Simulation summary

- In4AlAsSb4 in No. 1, tin dopant on an indium site (site 4 of 4), 1 of 12 replaced: optB88-vdW (remark: doubtful: it includes the strain energy of another functional's geometry) substitutional energy 0.48 eV